Simulation summary

Q: What does r²SCAN+U+rVV10 give for K<sub>2</sub>CuVCl<sub>6</sub> (space group C2)?
A: The energy above hull is 21 meV/atom and the density is 2.89 g/cm³.